With B2GP-PLYP-D3(BJ)//ωB97X-D3(BJ), we obtain for the gas-phase dissociative ionization e⁻ + AlMe2(PH3) → AlMe(PH3) + CH3⁺ + 2 e⁻ (remark: not checked against measurements) a 0 K thermochemical threshold energy of 11.90 eV.